First-principles data

At the scattering in proportion to the density of states in r2SCAN with spin-orbit coupling level, ordered GeTe0.8Se0.2 [#160] (temperature: 300, doping: 20) shows a Seebeck coefficient at 300 K and an electron concentration of 10²⁰ cm⁻³ with a scattering rate proportional to the density of states of -51 μV K⁻¹ and a Seebeck coefficient α at 300 K for 10²⁰ cm⁻³ hole doping with relaxation time τ ∝ 1/DOS of 79 μV K⁻¹. According to HSE06, AcTaO4 [#36] has a calculated E_g of 4.81 eV.